- silver indium gallium oxide (Ag₂InGaO₄) (#164): r²SCAN average self-force constant of Ag 130 N/m, average self-force constant of In 328 N/m, average self-force constant of Ga 202 N/m, average self-force constant of O 201 N/m
- barium lanthanum iridium oxide (Ba₃LaIrO₆) (#167): r²SCAN average self-force constant of Ba 102 N/m, average self-force constant of La 231 N/m, average self-force constant of Ir 442 N/m, average self-force constant of O 126 N/m
- tungsten molybdenum selenide (WMoSe₄) (#187): r²SCAN+rVV10 average self-force constant of W 373 N/m, average self-force constant of Mo 355 N/m, average self-force constant of Se 197 N/m
- Zn₄SeS₃ (#215): r²SCAN average self-force constant of Zn 108 N/m, average self-force constant of Se 159 N/m, average self-force constant of S 151 N/m
- EuFeTeO₆ (#163): r²SCAN+U average self-force constant of Eu 150 N/m, average self-force constant of Fe 264 N/m, average self-force constant of Te 693 N/m, average self-force constant of O 208 N/m
- CsPaOS₂ (#11): r²SCAN+rVV10 average self-force constant of Cs 34 N/m, average self-force constant of Pa 376 N/m, average self-force constant of O 201 N/m, average self-force constant of S 93 N/m
- sodium bismuth magnesium oxide (Na₃BiMg₂O₆) (#12): r²SCAN average self-force constant of Na 69 N/m, average self-force constant of Bi 513 N/m, average self-force constant of Mg 155 N/m, average self-force constant of O 168 N/m
- calcium gallium oxide (CaGa₂O₄) (#33): r²SCAN average self-force constant of Ca 120 N/m, average self-force constant of Ga 380 N/m, average self-force constant of O 236 N/m
- W₃MoSe₄S₄ (#187): r²SCAN+rVV10 average self-force constant of W 408 N/m, average self-force constant of Mo 383 N/m, average self-force constant of Se 208 N/m, average self-force constant of S 215 N/m
- Ca₃MgFe₂(CO₃)₆ (#2): r²SCAN+U average self-force constant of Ca 125 N/m, average self-force constant of Mg 158 N/m, average self-force constant of Fe 157 N/m, average self-force constant of C 900 N/m, average self-force constant of O 397 N/m
- LiMnO(PO₄) (#2): r²SCAN+U average self-force constant of Li 51 N/m, average self-force constant of Mn 469 N/m, average self-force constant of P 947 N/m, average self-force constant of O 332 N/m
- TaON (#12): r²SCAN average self-force constant of Ta 451 N/m, average self-force constant of O 221 N/m, average self-force constant of N 301 N/m